Calculated properties

a lone Au ad-atom on Hf(0001) was studied in DFT-PBEsol, where its shortest distance to an Hf atom at the most stable adsorption site equals 2.72 Å, its adatom z coordinate at its ground-state site, with the clean surface's topmost atom at z = 0 equals 1.98 Å, its adatom local spin magnetic moment, magnitude, by Hirshfeld analysis at the energetically most favorable site equals 0.00 μ_B and its E_hcp − E_fcc equals 0.133 eV.
A C atom (bonded to H, 2 C and Ir; C-C 1.43 to 1.51 Å, C-Ir 2.18 Å; one of 4 alike) of intact adsorbed (1,3-cyclohexadiene)(methylcyclopentadienyl)iridium on Ir(111), with a quarter layer of O in fcc hollows (2×2) (coverage 0.98 per nm²) was studied in PBEsol ΔSCF on r²SCAN+rVV10 geometries (remark: not checked against measurements; partly dissociated, with a bond stretched by over 18%; a bond of the surface opens), where its core-level C 1s binding-energy shift (relative to C bonded to H, 2 C and Ir in gaseous Ir(MeCp)(chd), a mean over 4 such atoms, after adding the adsorbate-free surface's work function) equals 0.11 eV.
the gas-phase dissociative ionization e⁻ + SiF2(OSiMe3) → SiF(OSiMe3) + F⁺ + 2 e⁻ was studied in CCSD(T)//ωB97X-D3(BJ) (remark: not checked against measurements), where its minimum energy thermochemically required for the reaction at 0 K equals 21.90 eV.
Within DFT-r2SCAN, an O atom (bonded to 4 In; 3.28 Å from the defect) at an O vacancy with one H 2.5 Å away (charge -1; as H on metal; the missing O was bonded to 2 In and 1 Ga; the metals nearest to the vacant site are In at 1.4 Å, Ga at 1.6 Å, In at 2.2 Å, In at 3.2 Å and In at 3.5 Å) in In-Ga-Zn oxide (amorphous, 10:1:1 metal atomic ratio) (remark: such values missed their lab check; a learned potential made the glass; metals trap two of the electrons, and in HSE06 such forms are almost never as stable as charge +1) is found to have a C_Q(¹⁷O) of 0.80 MHz and a η (EFG) of 0.02.